| formula | case | method | remark | E_opt(+2→+1) above the valence-band top of monoclinic HfO₂ [eV] | E_relax after vertical transition (+2 → +1) [eV] | ΔQ = (Σ mi ΔR_i²)^½ between charge states +2 and +1 [amu^½ Å] |
|---|---|---|---|---|---|---|
| interstitial H near the interface of monoclinic HfO2(001) on amorphous SiO2 | 0.2 Å into the amorphous SiO2 from interface 2, bonded to 1 O at charge +2, bonded to 1 Hf + 1 Si at charge -1 | HSE06 hybrid DFT | one site in one model; one charge is only metastable; this method missed its lab check; includes rebonding | 3.17 | 3.50 | 11.4 |